At the PBEsol level, the Heusler Cu2InMn (110) surface (8.6 Å film) (remark: doubtful) shows a DOS spin polarization near EF of -20.22 %.

According to BEEF-vdW, Ag substituting for Pt in PtCoO2 (R-3m) (14.3% Ag) has a DOS within ~0.4 eV of EF of 0.265 states/eV per atom.

According to LDA, MnNiSn (P63/mmc) (remark: doubtful: it includes the strain energy of another functional's geometry) has a formation enthalpy of 0.05 eV/atom.

At the r²SCAN level, the (110) surface of Zr3Ni2Si4 (C2/m) (10.8 Å film) shows a DOS within ~0.2 eV of EF of 0.372 states/eV per atom.

At the r²SCAN-L level, Cl4HNa5 (R-3m) shows a me* of 0.43 m_e.

According to r²SCAN+D3(BJ)-ATM, MgO6Sc2Sn (P-3m1) has a theoretical band gap Eg of 1.26 eV.

At the HSE06 level, AsCrSe (P2_13) shows a theoretical band gap Eg of 1.73 eV.

According to EAM (force field), Co6FeNi2 (C2/m) has a VRH shear modulus G of 62.64 GPa, a polycrystalline Young's modulus (Hill) of 167.6 GPa, a highest Γ-point phonon frequency of the simulation cell of 295.9 cm^-1, a VRH Poisson's ratio of 0.337, a longitudinal acoustic velocity (polycrystalline average) of 5.405 km s⁻¹ and a polycrystalline transverse sound velocity of 2.678 km s⁻¹.